crystal; symmetry; system; functional; remark; result
β-Ga2O3; C2/m; Se on O's site, charge +3, spin 1/2, on the O site with 3 Ga at a mean 1.91 Å, about C1 symmetry, nucleus: O with 3 Ga at 1.87 to 2.00 Å, 2.57 Å from the atom with the most spin; r²SCAN on HSE06 geometries; "this charge is never the stable one; in a test radical the isotropic part was over 25% off the all-electron value"; "isotropic ¹⁷O hyperfine constant A_iso -53.0 MHz; ¹⁷O anisotropic hfi parameter (A∥ − a)/2 -25.3 MHz"
alpha-Al2O3; -; Mg–N complex (MgAl–NO), charge +1, spin 1/2, about C1 symmetry, nucleus: O with 4 Al at 1.84 to 2.01 Å, 2.59 Å from the atom with the most spin; PBEsol on HSE06 geometries; -; "isotropic ¹⁷O hyperfine constant A_iso -9.77 MHz; ¹⁷O anisotropic hfi parameter (A∥ − a)/2 -9.35 MHz; ¹⁷O nuclear quadrupole coupling e²Qq/h 1.84 MHz; spin density integrated over the atom's Voronoi cell 0.055 electrons"
monoclinic ZrO2; -; Pt atom occupying a Zr lattice site (PtZr), charge +2, spin 1, about C1 symmetry, nucleus: O with 1 Pt at 1.98 Å and 3 Zr at 2.24 to 2.45 Å, 2.94 Å from the atom with the most spin; r²SCAN on HSE06 geometries; "a lower, rearranged state exists; in a test radical the isotropic part was over 25% off the all-electron value"; "isotropic ¹⁷O hyperfine constant A_iso -8.43 MHz; ¹⁷O anisotropic hfi parameter (A∥ − a)/2 -10.2 MHz"
o-HfO2; Pca21, no. 29; In atom occupying a Hf lattice site (InHf), charge -2, spin 1/2, about C1 symmetry, nucleus: O with 2 Hf at 1.97 to 2.06 Å and 1 In at 2.29 Å, 2.29 Å from the atom with the most spin; HSE06; "this charge is never the stable one; the electron may be partly the host's own"; "isotropic ¹⁷O hyperfine constant A_iso -59.0 MHz; ¹⁷O anisotropic hfi parameter (A∥ − a)/2 -5.49 MHz; ¹⁷O nuclear quadrupole coupling e²Qq/h 1.75 MHz; η_EFG 0.56; spin density integrated over the atom's Voronoi cell 0.049 electrons; s-orbital spin population in the atom's PAW sphere 0.006 electrons"
quartz (SiO2); P3221, no. 154; Cd atom occupying a Si lattice site (CdSi), charge +2, spin 2, about C2 symmetry, nucleus: O with 2 Si at 1.59 to 1.63 Å, 2.47 Å from the atom with the most spin, mean of 2 alike; r²SCAN on HSE06 geometries; "a lower, rearranged state exists; the ground state is unsure; in a test radical the isotropic part was over 25% off the all-electron value"; "isotropic ¹⁷O hyperfine constant A_iso -2.99 MHz; ¹⁷O anisotropic hfi parameter (A∥ − a)/2 -5.60 MHz"
HfZrO4; Pc; F on O's site next to Ti on Hf's site, polar orthorhombic phase, Hf and Zr in alternate (001) planes, charge +2, spin 1/2, on the O site with 1 Hf and 2 Zr at a mean 2.11 Å, about C1 symmetry, nucleus: O with 2 Hf at 2.02 to 2.20 Å and 1 Zr at 2.15 Å, 4.99 Å from the atom with the most spin; DD-PBE0 on HSE06 geometries; -; "isotropic ¹⁷O hyperfine constant A_iso -2.77 MHz; ¹⁷O anisotropic hfi parameter (A∥ − a)/2 -2.99 MHz; ¹⁷O nuclear quadrupole coupling e²Qq/h 1.65 MHz; spin density integrated over the atom's Voronoi cell 0.017 electrons"
cubic MgO; Fm-3m, no. 225; Na–vacancy complex (NaMg–VO), charge 0, spin 1/2, about C4v symmetry, nucleus: O with 6 Mg at 2.09 to 2.14 Å, 3.67 Å from the atom with the most spin, mean of 4 alike; r²SCAN on HSE06 geometries; in a test radical the isotropic part was over 25% off the all-electron value; "isotropic ¹⁷O hyperfine constant A_iso -16.8 MHz; ¹⁷O anisotropic hfi parameter (A∥ − a)/2 -3.31 MHz"
wurtzite ZnO; P63mc, no. 186; Ag–In complex (AgZn–InZn), charge +1, spin 1/2, about C1 symmetry, nucleus: O with 3 Zn at 1.94 to 1.99 Å and 1 Ag at 2.06 Å, 2.06 Å from the atom with the most spin; DD-PBE0 on HSE06 geometries; -; "isotropic ¹⁷O hyperfine constant A_iso -20.8 MHz; ¹⁷O anisotropic hfi parameter (A∥ − a)/2 -25.7 MHz; ¹⁷O nuclear quadrupole coupling e²Qq/h -2.12 MHz; spin density integrated over the atom's Voronoi cell 0.152 electrons"
HfSiO4; I41/amd; Sn on Hf's site, charge -1, spin 1/2, about D2d symmetry, nucleus: O with 1 Si at 1.62 Å and 2 Hf at 2.08 to 2.32 Å, 4.59 Å from the atom with the most spin, mean of 4 alike; DD-PBE0 on HSE06 geometries; this charge is never the stable one; "isotropic ¹⁷O hyperfine constant A_iso -9.29 MHz; ¹⁷O anisotropic hfi parameter (A∥ − a)/2 -1.29 MHz; ¹⁷O nuclear quadrupole coupling e²Qq/h -2.87 MHz; spin density integrated over the atom's Voronoi cell 0.008 electrons"
monoclinic InGaZnO4; P2/m, no. 10; Ga–Li complex (GaZn–LiZn), Ga and Zn ordered in rows, charge +1, spin 1/2, about C1 symmetry, nucleus: O with 2 Ga at 1.85 to 2.12 Å and 2 Zn at 2.05 to 2.06 Å, 2.62 Å from the atom with the most spin; r²SCAN on HSE06 geometries; in a test radical the isotropic part was over 25% off the all-electron value; "isotropic ¹⁷O hyperfine constant A_iso -9.21 MHz; ¹⁷O anisotropic hfi parameter (A∥ − a)/2 -14.4 MHz"
hexagonal La2O3; -; N–Zr complex (NO–ZrLa), charge +1, spin 1/2, on the O site with 6 La at a mean 2.73 Å, about C1 symmetry, nucleus: O with 1 Zr at 2.13 Å and 3 La at 2.46 to 2.58 Å, 2.65 Å from the atom with the most spin; r²SCAN on HSE06 geometries; "this charge is never the stable one; in a test radical the isotropic part was over 25% off the all-electron value"; "isotropic ¹⁷O hyperfine constant A_iso -24.3 MHz; ¹⁷O anisotropic hfi parameter (A∥ − a)/2 -13.2 MHz"
α-quartz GeO2; P3121; Y on Ge's site, charge +2, spin 3/2, about C1 symmetry, nucleus: O with 1 Ge at 1.83 Å and 1 Y at 2.27 Å, 2.92 Å from the atom with the most spin; r²SCAN on HSE06 geometries; "a lower, rearranged state exists; a state with opposed spins is lower; the ground state is unsure; in a test radical the isotropic part was over 25% off the all-electron value"; "isotropic ¹⁷O hyperfine constant A_iso -30.2 MHz; ¹⁷O anisotropic hfi parameter (A∥ − a)/2 -39.8 MHz"